| compound | symmetry | functional | result |
|---|---|---|---|
| WSCl4 | No. 2 | GGA-PBE | calculated band gap 2.09 eV |
| DyTaO4 | P2/c | r²SCAN | energy given off on taking up solid Si 0.64 eV per Si atom; mass that the first step takes up as Si 12.8 % |